With r2SCAN+U, we obtain for CuNiF5 (C2/c) a largest atomic moment of 1.68 μB, a magnetisation of 0.00 T and a lead of parallel spins over the best other order of -3 meV per magnetic atom.

With DFT (r2SCAN), we obtain for LiMgMn2S4 (Imma) (remark: the magnetic order is undecided) a largest atomic moment of 4.28 μB, a magnetisation of 0.00 T, a size of the spin polarisation at Fermi level of 0.0 % and a lead of parallel spins over the best other order of -12 meV per magnetic atom.

With DFT-PBE, we obtain for CaMn2TiO6 (R3, No. 146) a largest atomic moment of 3.72 μB, a magnetisation of 0.00 T and a lead of parallel spins over the best other order of -45 meV per magnetic atom.

Calculations on Cs2MnFeCl6 (Amm2) with r2SCAN+rVV10 yield a largest atomic moment of 4.38 μB, a magnetisation of 0.00 T and a lead of parallel spins over the best other order of -76 meV per magnetic atom.

With DFT (r2SCAN), we obtain for Cs12Ag6F19 (P21/m, No. 11) (remark: the magnetic order is undecided) a largest atomic moment of 0.50 μB and a magnetisation of 0.01 T.

With r2SCAN+rVV10, we obtain for BaMnO2 (P4/mmm, No. 123) a largest atomic moment of 3.03 μB, a magnetisation of 0.00 T, a size of the spin polarisation at Fermi level of 0.0 % and a lead of parallel spins over the best other order of -20 meV per magnetic atom.

Calculations on MnW2O6 (P42/mnm, No. 136) with r2SCAN+U yield a largest atomic moment of 3.91 μB, a magnetisation of 0.00 T and a lead of parallel spins over the best other order of -3 meV per magnetic atom.

Calculations on MnPdF3 (P4/mmm, No. 123) with r2SCAN+U yield a largest atomic moment of 4.00 μB, a magnetisation of 0.00 T, a size of the spin polarisation at Fermi level of 0.0 % and a lead of parallel spins over the best other order of -7 meV per magnetic atom.

With DFT (r2SCAN), we obtain for BaSrMn2P4 (Amm2) a largest atomic moment of 3.74 μB, a magnetisation of 0.00 T and a lead of parallel spins over the best other order of -530.8 meV per magnetic atom.

Calculations on EuZnSn (Imm2) with r2SCAN+rVV10 yield a largest atomic moment of 6.81 μB, a magnetisation of 0.00 T, a size of the spin polarisation at Fermi level of 0.0 % and a lead of parallel spins over the best other order of -7 meV per magnetic atom.

Calculations on V2OBr2 (I4/mmm, No. 139) with r2SCAN+U yield a largest atomic moment of 2.08 μB, a magnetisation of 0.00 T and a lead of parallel spins over the best other order of -254 meV per magnetic atom.

With DFT (r2SCAN), we obtain for Gd3Ta4Ge4 (I4/mmm, No. 139) a largest atomic moment of 7.28 μB, a magnetisation of 1.16 T, a size of the spin polarisation at Fermi level of 35 % and a lead of parallel spins over the best other order of 11 meV per magnetic atom.